## hcp rhenium
PBEsol + Boltzmann transport results
remark: the lattice has imaginary phonons at 295 K in one or more functionals
electron mean free path at 295 K, as ρλ over the phonon-limited resistivity (along a): 4.91 nm
electron mean free path at 295 K, as ρλ over the phonon-limited resistivity (along c): 4.59 nm
current-weighted electron mean free path at 295 K (along a): 5.59 nm
current-weighted electron mean free path at 295 K (along c): 5.78 nm

## tetragonal yttrium dicarbide
r2SCAN + spin-orbit coupling + Boltzmann transport results
remark: the same calculation in r2SCAN missed its lab check
electron mean free path at 295 K, as ρλ over the phonon-limited resistivity (along a): 6.94 nm
electron mean free path at 295 K, as ρλ over the phonon-limited resistivity (along c): 8.33 nm
current-weighted electron mean free path at 295 K (along a): 7.56 nm
current-weighted electron mean free path at 295 K (along c): 8.34 nm

## Pd5ZnP (P4/mmm)
PBEsol + Boltzmann transport results
remark: the same calculation in r2SCAN missed its lab check
electron mean free path at 295 K, as ρλ over the phonon-limited resistivity (along a): 11.0 nm
electron mean free path at 295 K, as ρλ over the phonon-limited resistivity (along c): 9.98 nm
current-weighted electron mean free path at 295 K (along a): 12.7 nm
current-weighted electron mean free path at 295 K (along c): 11.0 nm

## B19 WIr (Pmma, #51)
PBEsol + Boltzmann transport results
remark: the same calculation in r2SCAN missed its lab check
electron mean free path at 295 K, as ρλ over the phonon-limited resistivity (along a): 6.82 nm
electron mean free path at 295 K, as ρλ over the phonon-limited resistivity (along b): 6.87 nm
electron mean free path at 295 K, as ρλ over the phonon-limited resistivity (along c): 8.76 nm
current-weighted electron mean free path at 295 K (along a): 8.17 nm
current-weighted electron mean free path at 295 K (along b): 8.01 nm
current-weighted electron mean free path at 295 K (along c): 9.70 nm

## SrAu₅ (P6/mmm, #191)
RPBE + Boltzmann transport results
remark: the same calculation in r2SCAN missed its lab check
electron mean free path at 295 K, as ρλ over the phonon-limited resistivity (along a): 7.11 nm
electron mean free path at 295 K, as ρλ over the phonon-limited resistivity (along c): 9.61 nm
current-weighted electron mean free path at 295 K (along a): 7.93 nm
current-weighted electron mean free path at 295 K (along c): 9.81 nm

## B20 RhSi (P213)
r2SCAN + Boltzmann transport results
remark: this method missed its lab check
electron mean free path at 295 K, as ρλ over the phonon-limited resistivity: 11.9 nm
current-weighted electron mean free path at 295 K: 16.1 nm

## rock-salt yttrium monosulfide (Fm3̄m, #225)
r2SCAN + Boltzmann transport results
remark: this method missed its lab check; the mean free path is too short for Boltzmann transport to be reliable
electron mean free path at 295 K, as ρλ over the phonon-limited resistivity: 4.23 nm
current-weighted electron mean free path at 295 K: 4.30 nm

## β-WB (Cmcm)
RPBE + Boltzmann transport results
remark: the same calculation in r2SCAN missed its lab check
electron mean free path at 295 K, as ρλ over the phonon-limited resistivity (along a): 4.76 nm
electron mean free path at 295 K, as ρλ over the phonon-limited resistivity (along b): 5.51 nm
electron mean free path at 295 K, as ρλ over the phonon-limited resistivity (along c): 4.49 nm
current-weighted electron mean free path at 295 K (along a): 5.19 nm
current-weighted electron mean free path at 295 K (along b): 6.11 nm
current-weighted electron mean free path at 295 K (along c): 5.31 nm

## ditantalum nitride (Ta₂N) (P3̄m1, #164)
RPBE + Boltzmann transport results
remark: the same calculation in r2SCAN missed its lab check
electron mean free path at 295 K, as ρλ over the phonon-limited resistivity (along a): 5.65 nm
electron mean free path at 295 K, as ρλ over the phonon-limited resistivity (along c): 6.41 nm
current-weighted electron mean free path at 295 K (along a): 6.00 nm
current-weighted electron mean free path at 295 K (along c): 6.65 nm

## Li₂AgAl (F4̄3m, #216)
RPBE + Boltzmann transport results
remark: the same calculation in r2SCAN missed its lab check
electron mean free path at 295 K, as ρλ over the phonon-limited resistivity: 12.4 nm
current-weighted electron mean free path at 295 K: 12.9 nm